{"compound": "NaLiH2", "space_group": "P4/mmm, no. 123", "system": "+1% biaxial strain in the (001) plane", "method": "HSEsol", "calculated minimum direct band gap [eV]": 4.841}
{"compound": "AuBiAsBr", "space_group": "R3m, no. 160", "method": "PBE+D3(BJ)", "calculated minimum direct band gap [eV]": 0.894}